DFT results

[r2SCAN] Y2Ni3Ga5 [Ibam]: mean Bader basin volume (Y) = 15.3 Å³, mean Bader basin volume (Ni) = 15.7 Å³, mean Bader basin volume (Ga) = 17.1 Å³
[r2SCAN+rVV10] Na3Pa2ZrTe6 [C2/m]: mean Bader basin volume (Na) = 9.9 Å³, mean Bader basin volume (Pa) = 23.9 Å³, mean Bader basin volume (Zr) = 17.7 Å³, mean Bader basin volume (Te) = 44.5 Å³
[r2SCAN+rVV10] KBaAs [P63/mmc]: mean Bader basin volume (K) = 21.8 Å³, mean Bader basin volume (Ba) = 29.7 Å³, mean Bader basin volume (As) = 46.8 Å³
[r2SCAN] ScCoPdAl [F-43m]: mean Bader basin volume (Sc) = 9.8 Å³, mean Bader basin volume (Co) = 17.1 Å³, mean Bader basin volume (Pd) = 23.0 Å³, mean Bader basin volume (Al) = 9.6 Å³
[r2SCAN] tetrabasic lead sulphate (Pb5O4(SO4)) [P21/c]: mean Bader basin volume (Pb) = 26.4 Å³, mean Bader basin volume (S) = 3.7 Å³, mean Bader basin volume (O) = 14.9 Å³
[r2SCAN] KPb2 [P63/mmc]: mean Bader basin volume (K) = 23.9 Å³, mean Bader basin volume (Pb) = 40.9 Å³
[r2SCAN+rVV10] Cs2NbNiS4 [Fddd]: mean Bader basin volume (Cs) = 38.1 Å³, mean Bader basin volume (Ni) = 13.3 Å³, mean Bader basin volume (Nb) = 14.2 Å³, mean Bader basin volume (S) = 33.6 Å³
[r2SCAN] LaPdCuIn [R3m]: mean Bader basin volume (La) = 23.0 Å³, mean Bader basin volume (Pd) = 23.6 Å³, mean Bader basin volume (Cu) = 18.3 Å³, mean Bader basin volume (In) = 22.6 Å³
[r2SCAN] YPdIn5 [P4/mmm]: mean Bader basin volume (Y) = 17.0 Å³, mean Bader basin volume (Pd) = 21.4 Å³, mean Bader basin volume (In) = 25.0 Å³
[r2SCAN] barium orthotellurate (Ba3TeO6) [R-3]: mean Bader basin volume (Ba) = 23.9 Å³, mean Bader basin volume (Te) = 8.5 Å³, mean Bader basin volume (O) = 15.1 Å³
[r2SCAN] Mg3AuIn [C2/m]: mean Bader basin volume (Mg) = 8.2 Å³, mean Bader basin volume (Au) = 39.4 Å³, mean Bader basin volume (In) = 43.7 Å³
[r2SCAN] FeAl5 [I4/mcm]: mean Bader basin volume (Fe) = 30.2 Å³, mean Bader basin volume (Al) = 12.8 Å³
[r2SCAN] Cs2AgMgF6 [P4/mmm]: mean Bader basin volume (Cs) = 29.1 Å³, mean Bader basin volume (Ag) = 14.8 Å³, mean Bader basin volume (Mg) = 4.8 Å³, mean Bader basin volume (F) = 14.0 Å³
[r2SCAN+U] Sr6MgW4O18 [P1]: mean Bader basin volume (Sr) = 16.9 Å³, mean Bader basin volume (Mg) = 5.0 Å³, mean Bader basin volume (W) = 9.5 Å³, mean Bader basin volume (O) = 15.0 Å³
[r2SCAN] HfVCo [Amm2]: mean Bader basin volume (Hf) = 14.6 Å³, mean Bader basin volume (V) = 13.5 Å³, mean Bader basin volume (Co) = 15.8 Å³
[r2SCAN] Ca2MgPoO6 [P21/c]: mean Bader basin volume (Ca) = 11.7 Å³, mean Bader basin volume (Mg) = 4.7 Å³, mean Bader basin volume (Po) = 11.3 Å³, mean Bader basin volume (O) = 14.2 Å³
[r2SCAN+rVV10] Li3YSc2Te6 [C2/m]: mean Bader basin volume (Li) = 4.2 Å³, mean Bader basin volume (Y) = 16.0 Å³, mean Bader basin volume (Sc) = 11.9 Å³, mean Bader basin volume (Te) = 44.6 Å³
[r2SCAN+rVV10] C11H8N4 [P21/m]: mean Bader basin volume (C) = 8.7 Å³, mean Bader basin volume (H) = 5.9 Å³, mean Bader basin volume (N) = 18.9 Å³
[r2SCAN] Sc6AgAu5 [Cmmm]: mean Bader basin volume (Sc) = 11.2 Å³, mean Bader basin volume (Ag) = 24.0 Å³, mean Bader basin volume (Au) = 28.5 Å³
[r2SCAN+rVV10] KCuUSe3 [Cmcm]: mean Bader basin volume (K) = 21.0 Å³, mean Bader basin volume (Cu) = 14.5 Å³, mean Bader basin volume (U) = 20.4 Å³, mean Bader basin volume (Se) = 33.4 Å³
[r2SCAN] Ca2AuAl3 [P63/mmc]: mean Bader basin volume (Ca) = 14.1 Å³, mean Bader basin volume (Au) = 35.1 Å³, mean Bader basin volume (Al) = 19.8 Å³
[r2SCAN] YbAu2In [Fm-3m]: mean Bader basin volume (Yb) = 14.8 Å³, mean Bader basin volume (Au) = 24.8 Å³, mean Bader basin volume (In) = 19.3 Å³
[r2SCAN] TiRh5Ga2 [I4/mmm]: mean Bader basin volume (Ti) = 9.2 Å³, mean Bader basin volume (Rh) = 16.0 Å³, mean Bader basin volume (Ga) = 10.5 Å³
[r2SCAN] Nb5Pd4P4 [I4/m]: mean Bader basin volume (Nb) = 14.2 Å³, mean Bader basin volume (Pd) = 15.6 Å³, mean Bader basin volume (P) = 15.6 Å³